Simulation summary

TaMnCa2O6 [P2_1/m] | HSE06 hybrid DFT | magnetic moment per atom: 0.00 Bohr magnetons per atom
Cu13Si2 [P-1], (11-2) face | r2SCAN meta-GGA | E_surf: 1.43 J m⁻²